Within r2SCAN+rVV10, Sr₄SeS₃ (Pm3̄m) is found to have a volume of 28.0 Å^3/atom.

Na6I5Cl (C2/m) was studied in r2SCAN+rVV10, where its volume equals 30.9 Å^3/atom.

Within r2SCAN, CuLi₂BrCl₂ (Cmc2₁) is found to have a volume of 21.3 Å^3/atom.

Within r2SCAN, URuGa (P-62m) is found to have a volume of 18.3 Å^3/atom.

Within r2SCAN, VHfCAs (P6₃mc) is found to have a volume of 13.7 Å^3/atom.

Within r2SCAN, Sr2ZnGa5 (Cmcm) is found to have a volume of 22.7 Å^3/atom.

Within r2SCAN+rVV10, C₂₀H₃₈N₂O₈ (P1̄) is found to have a volume of 7.7 Å^3/atom.

C33H34BLiN2O6 (P1) was studied in r2SCAN+rVV10, where its volume equals 9.1 Å^3/atom.

Within r2SCAN+rVV10, NpAuKTe₃ (Cmcm) is found to have a volume of 31.9 Å^3/atom.

Ca2Sc2Sb2O (I4/mmm) was studied in r2SCAN, where its volume equals 22.7 Å^3/atom.

Within r2SCAN, Ca2PtAs2 (C2/m) is found to have a volume of 22.5 Å^3/atom.

In₂Pd₈La (C2/m) was studied in r2SCAN, where its volume equals 17.2 Å^3/atom.

Within r2SCAN, CaBa₇ (Fm3̄m) is found to have a volume of 63.7 Å^3/atom.

Within r2SCAN, CuRh₆Ni (C2/m) is found to have a volume of 13.2 Å^3/atom.

Within r2SCAN, Ag₅Y₃ (P6̄2m) is found to have a volume of 22.8 Å^3/atom.

NiCo₃Hf₂ (R3̄m) was studied in r2SCAN, where its volume equals 13.7 Å^3/atom.

BaBiSb (Cmcm) was studied in r2SCAN+rVV10, where its volume equals 35.8 Å^3/atom.

Within r2SCAN+rVV10, Rb₂CsI₂Br (I4/mmm) is found to have a volume of 48.1 Å^3/atom.

Within r2SCAN, Rb₃VO₈C (Cm) is found to have a volume of 16.6 Å^3/atom.

MnCuKCl₅ (C2/c) was studied in r2SCAN+U+rVV10, where its volume equals 24.6 Å^3/atom.

AlRh₄Mg₃ (P4/mmm) was studied in r2SCAN, where its volume equals 14.3 Å^3/atom.

Cr2Rh3Pt3 (Pmmm) was studied in r2SCAN, where its volume equals 14.2 Å^3/atom.

Within r2SCAN, CdPbF₆ (P3̄1c) is found to have a volume of 15.5 Å^3/atom.

PuScRbCl₆ (P3̄1c) was studied in r2SCAN+U, where its volume equals 33.5 Å^3/atom.